DFT results

Pt2CsSi2 (space group Fmmm); r2SCAN; shear modulus: 21 GPa; Young's modulus: 54 GPa
Al2CuLiSe4 (space group Pc); r²SCAN+rVV10; magnetic moment: 0.00 μB/atom
zircon-type VLuO4 (space group I41/amd); r2SCAN; density: 6.29 g/cm³; energy above competing phases: -195 meV/atom; cohesive energy: 6.64 eV/atom [experiment: density 6.266 g/cm³ (zircon-type, single crystal, 296 K, X-ray density, single-crystal X-ray diffraction)]
SnCdF6 (space group P42/n); r²SCAN+rVV10; bulk modulus: 23 GPa
RuV2 (space group I4/mmm); r2SCAN; magnetic moment: 0.00 μB/atom
VFe4Co3 (space group R-3m), (21-31) surface; r2SCAN; surface energy: 2.78 J/m2
CaBa2Si2O5Br4 (space group P4212); HSE06; calculated band gap: 5.40 eV
Hf2LiN3 (space group P-3m1), (0001) face; PBEsol (remark: may be polar); surface energy: 1.93 J/m2
LaMg2Ni9 (space group R-3m), (01-15) surface; r2SCAN; surface energy: 1.78 J/m2
GaNa3SiO5 (space group Pna21), gap: HSE06, wavelength: 589, thickness: 500; r²SCAN with independent particles and HSE06's gap, where absorption reaches 1 per μm; photon energy at which absorption reaches 1 per μm: 5.05 eV
SiO2 (space group C2); r²SCAN+rVV10; formation energy: -3.03 eV/atom [experiment: SiO2 (phase not stated): formation enthalpy -217.7 kcal/mol, or -3.147 eV/atom (298 K, crystalline)]
CdMgS2 (space group I-42d); r2SCAN; bulk modulus: 60 GPa
WHgSe2 (space group P-6m2); HSE06; calculated least direct gap: 0.99 eV; calculated band gap with spin-orbit coupling: 0.77 eV
LiCa2CeSeS3 (space group Amm2); r2SCAN; density: 3.52 g/cm³; energy above competing phases: 27 meV/atom; cohesive energy: 4.85 eV/atom
InCuFe2Ta2HfSb2 (space group Imm2); r2SCAN; calculated band gap: 0.79 eV
K6Ba6In5AlP12 (space group P2/c); r²SCAN+rVV10; density: 3.76 g/cm³; energy above competing phases: 26 meV/atom; cohesive energy: 3.44 eV/atom
Bi2Na3O6 (space group P2/c); r2SCAN; density: 6.04 g/cm³; cohesive energy: 3.64 eV/atom
Ni6O7 (space group P-3m1), (0001) face; r²SCAN+U; ionization potential: 6.81 eV
BN (space group F-43m), (331) face; r2SCAN (remark: may be polar); surface energy: 3.92 J/m2
AlTe (space group P63/mmc); r²SCAN+rVV10; density: 4.09 g/cm³; energy above competing phases: 2 meV/atom; cohesive energy: 3.56 eV/atom
Co4Ru2OsGa5 (space group P4/mmm); r2SCAN; density: 10.98 g/cm³; energy above competing phases: 103 meV/atom; cohesive energy: 4.63 eV/atom; states at Fermi level: 0.42 per eV per atom
BaPd7ClF15 (space group R3); r²SCAN0; density: 5.99 g/cm³; energy above competing phases: 54 meV/atom
GaLa2N2 (space group P4/nmm); r2SCAN; magnetic moment: 0.00 μB/atom
TiHf5O12 (space group P1); r2SCAN; volume: 12.4 Å³/atom